Calculated properties

formula; symmetry; case; method; result; measured
Pb2SnHfO6; P4mm; -; GGA-PBE; CBM effective mass 0.34 m_e; -
SiGe; P63/mmc; -; PET-OMAD-S (machine-learned potential); energy per atom referenced to the I-4m2 structure 57.13 meV atom⁻¹; -
CoBr2; -; sheet, on the lattice of CoCl2; GGA-PBEsol; net spin moment 0.96 μB per atom; -
titanium diselenide; -; two-dimensional structure, -2% biaxial strain in its plane; GGA-PBE; electron work function 5.28 eV; -
Ta2N; P-31m; +2.4% uniaxial strain along [0001]; GGA-PBE; computed band gap 0.00 eV; unstrained Ta2N (hexagonal, P63/mmc): band gap = 0 eV (metallic, no gap)
HfTi3O8; Cmmm; -1.5% biaxial strain in the (100) plane; GGA-PBEsol; "hole conductivity effective mass (directional harmonic mean) 2.648 m_e; strain-induced change in total energy 9.696 meV atom⁻¹; direction-averaged in-plane stress σ_ip (positive for tension) -9.319 GPa"; -
PdNi6Cu2Sn3; P-3m1; at 6 GPa; GGA-PBEsol; cell volume per atom 12.7 Å³/atom; -
Pd3Fe; C2/m; -; GGA-PBE; cell volume per atom 14.7 Å³/atom; -
Zr4S5Se3; -; sheet, +0.8% biaxial strain in its plane; r²SCAN; CBM depth below vacuum 5.22 eV; -
bismuth telluride; R-3m; +1.6% biaxial strain in the (0001) plane; GFN1-xTB (tight binding); "strain-induced change in total energy 2.054 meV atom⁻¹; direction-averaged in-plane stress σ_ip (positive for tension) 0.652 GPa"; -
PbSiCSn; P3m1; on the lattice of GeSiCSn; GGA-PBE; "mean nearest-neighbour (NN) spacing 2.243 Å; average distance from the Pb site to its first coordination shell 2.725 Å"; -
CsRbMg2Br6; P-6m2; -; GGA-PBE; enthalpy of formation -1.73 eV/atom; -